[DFT-r2SCAN] Al10TiW [P312] (remark: doubtful): density of states within about 0.4 eV of the Fermi level = 0.443 states/eV per atom
[DFT (LDA)] TaTiHfN3 [P3m1]: density of states within about 0.4 eV of the Fermi level = 0.376 states/eV per atom